crystal & space group & system & functional & E$_{form}$ [eV] \\
\hline
KH$_{2}$OBr$_{3}$ & Pc & neutral K vacancy, 28-atom cell, from the pure elements & PBEsol & 4.68 \\